{"compound": "orthorhombic KCdF3", "space_group": "Pnma", "system": "holes", "method": "r²SCAN+SOC", "highest power factor over relaxation time (300 K) [×10¹⁰ W/(m K² s)]": 35, "highest power factor over relaxation time (600 K) [×10¹⁰ W/(m K² s)]": 63, "highest power factor over relaxation time (900 K) [×10¹⁰ W/(m K² s)]": 82}